Within r²SCAN, the nitrogen–scandium complex (N_i–Sc_Ga) in alpha-gallium nitride (ground-state configuration in each charge state) (remark: not checked against measurements) is found to have a lowest principal value of the elastic dipole (positive if it expands the crystal) (charge 0) of 14.0 eV, a middle principal value of the elastic dipole (positive if it expands the crystal) (charge 0) of 17.1 eV and a highest principal value of the elastic dipole (positive if it expands the crystal) (charge 0) of 27.7 eV.
The cobalt–zinc complex (Co_i–Zn_Si) in c-silicon (ground-state configuration in each charge state) was studied in DD-r²SCAN (remark: the spin is unsure), where its lowest principal value of the elastic dipole (positive if it expands the crystal) (charge +1, Fermi level at the valence band top) equals -0.6 eV, its middle principal value of the elastic dipole (positive if it expands the crystal) (charge +1, Fermi level at the valence band top) equals -0.6 eV and its highest principal value of the elastic dipole (positive if it expands the crystal) (charge +1, Fermi level at the valence band top) equals 9.6 eV.
The germanium–carbon complex (Ge_Zr–C_O) in monoclinic zirconia (ground-state configuration in each charge state) was studied in DD-r²SCAN (remark: not checked against measurements), where its lowest principal value of the elastic dipole (positive if it expands the crystal) (charge -2, Fermi level at the valence band top) equals -5.4 eV, its middle principal value of the elastic dipole (positive if it expands the crystal) (charge -2, Fermi level at the valence band top) equals 8.7 eV and its highest principal value of the elastic dipole (positive if it expands the crystal) (charge -2, Fermi level at the valence band top) equals 19.0 eV.
Within DD-r²SCAN, the complex formed by vanadium substituting for silicon and phosphorus substituting for silicon in 4H-silicon carbide (ground-state configuration in each charge state) (remark: the pair may not be bound; not checked against measurements) is found to have a lowest principal value of the elastic dipole (positive if it expands the crystal) (charge +2, Fermi level at the valence band top) of -9.3 eV, a middle principal value of the elastic dipole (positive if it expands the crystal) (charge +2, Fermi level at the valence band top) of 2.4 eV and a highest principal value of the elastic dipole (positive if it expands the crystal) (charge +2, Fermi level at the valence band top) of 5.2 eV.
The tantalum–carbon complex (Ta_Hf–C_O) in HfO2 (hafnium oxide) in No. 29 (ground-state configuration in each charge state) was studied in r²SCAN (remark: not checked against measurements), where its lowest principal value of the elastic dipole (positive if it expands the crystal) (charge -1, Fermi level at the valence band top) equals 1.4 eV, its middle principal value of the elastic dipole (positive if it expands the crystal) (charge -1, Fermi level at the valence band top) equals 5.2 eV and its highest principal value of the elastic dipole (positive if it expands the crystal) (charge -1, Fermi level at the valence band top) equals 7.3 eV.
Within HSE06, the nitrogen–lanthanum complex (N_O–La_Hf) in ordered Hf0.5Zr0.5O2 in No. 7 (chemically ordered alloy, most stable configuration at every charge state) (remark: the pair may not be bound; not checked against measurements) is found to have a lowest principal value of the elastic dipole (positive if it expands the crystal) (charge -2, Fermi level at the valence band top) of 17.4 eV, a middle principal value of the elastic dipole (positive if it expands the crystal) (charge -2, Fermi level at the valence band top) of 25.8 eV and a highest principal value of the elastic dipole (positive if it expands the crystal) (charge -2, Fermi level at the valence band top) of 32.0 eV.
Rhodium substituting for tin in tetragonal rutile tin dioxide (ground-state configuration in each charge state) was studied in HSE06 (remark: the supercell may bias an open shell's anisotropy; not checked against measurements), where its lowest principal value of the elastic dipole (positive if it expands the crystal) (charge +1, Fermi level at the valence band top) equals -9.7 eV, its middle principal value of the elastic dipole (positive if it expands the crystal) (charge +1, Fermi level at the valence band top) equals -7.3 eV and its highest principal value of the elastic dipole (positive if it expands the crystal) (charge +1, Fermi level at the valence band top) equals -5.7 eV.
The zirconium–carbon complex (Zr_Si–C_Si) in α-quartz silica in No. 154 (ground-state configuration in each charge state) was studied in DD-r²SCAN (remark: the supercell may bias an open shell's anisotropy; not checked against measurements), where its lowest principal value of the elastic dipole (positive if it expands the crystal) (charge +1, Fermi level at the valence band top) equals -0.1 eV, its middle principal value of the elastic dipole (positive if it expands the crystal) (charge +1, Fermi level at the valence band top) equals 3.5 eV and its highest principal value of the elastic dipole (positive if it expands the crystal) (charge +1, Fermi level at the valence band top) equals 6.7 eV.